## TaNi6In [P4/mmm, no. 123]
HSE06 results
density of states within about 0.2 eV of the Fermi level: 0.109 states/eV per atom

## Sc4TiO4 [I4/m, no. 87]
PBEsol results
density of states within about 0.2 eV of the Fermi level: 0.602 states/eV per atom
shear modulus (Hill average): 87.64 GPa
Young's modulus (Hill average): 224.8 GPa
elastic constant C11: 288.4 GPa
elastic constant C12: 120.9 GPa
elastic constant C13: 113.2 GPa

## RuW3CN3 [P-6m2, no. 187], fixed NbW3CN3 cell
BEEF-vdW results
density of states within about 0.2 eV of the Fermi level: 0.649 states/eV per atom

## Hf3TiBi2P2 [P3m1]
r2SCAN results
density of states within about 0.2 eV of the Fermi level: 0.280 states/eV per atom

## Al4Ga [I4/m, no. 87]
mBEEF results
density of states within about 0.2 eV of the Fermi level: 0.382 states/eV per atom

## ZrAuMg4 [P6/mmm, no. 191]
LDA results
density of states within about 0.2 eV of the Fermi level: 0.467 states/eV per atom

## V6IrCo [Pm-3, no. 200]
r2SCAN results
density of states within about 0.2 eV of the Fermi level: 0.661 states/eV per atom

## La2Zn2Sn [Immm, no. 71]
PBEsol results
density of states within about 0.2 eV of the Fermi level: 1.046 states/eV per atom
shear modulus (Hill average): 24.80 GPa
Young's modulus (Hill average): 65.61 GPa
Drude plasma energy (mean over directions): 3.821 eV
resistivity times mean free path, ρλ (mean over directions): 13.35 10⁻¹⁶ Ω m²
Poisson's ratio (Hill average): 0.323

## MgGa2 [P6/mmm]
BLYP results
density of states within about 0.2 eV of the Fermi level: 0.383 states/eV per atom

## WMoVCrC2 [P4mm, no. 99], fixed NbMoVCrC2 cell
vdW-DF3-opt1 results
density of states within about 0.2 eV of the Fermi level: 0.528 states/eV per atom

## TiO [P-62m], +4.5% biaxial strain in the (0001) plane, other dimensions held
WC results
density of states within about 0.2 eV of the Fermi level: 0.179 states/eV per atom

## ZrTiTe4 [C2/m, no. 12], under 3 GPa
LAK results
density of states within about 0.2 eV of the Fermi level: 0.311 states/eV per atom